Computed values

With r2SCAN, we obtain for an H atom (neighbours In at 1.83 Å (which has 5 O), Zn at 2.02 Å (4 O), In at 2.17 Å (4 O); nearest O at 2.31 and 2.62 Å) at interstitial H (charge -1; as H on metal; nearest metals In at 1.8 Å, Zn at 2.0 Å, In at 2.2 Å, In at 2.7 Å and Zn at 2.8 Å) in amorphous InGaZnO4 (remark: such values missed their lab check, which had only other elements; a learned potential made the glass; usually not the lowest form at this charge) a nuclear quadrupole coupling constant C_Q of ²H of 0.050 MHz and a ηQ of 0.28.